Mo((CH3)3CN)2(N(CH3)2)2 adsorbed on Mo(321) precovered with 9.0 NH per nm², 1.67 nm² cell; rev-vdW-DF2 (remark: this method missed its lab check on clean surfaces; the layer rearranges into a higher form than its reference, and a lower one may exist; it may split as it lands; an adsorbed state may be short-lived; the search may have missed a lower arrangement of the layer); change in adsorbate binding energy from the clean surface (positive = weakened, negative = strengthened) 2.54 eV